Cd2ZrF8·6H2O (C2/c): theory against experiment

Density: experiment: 3.3 g/cm³ | calculated: r²SCAN+rVV10 3.52 g/cm³